Q: What does r²SCAN+rVV10 give for LaBiFe2O6 (space group R3)?
A: The net moment is 0.0 μB/atom.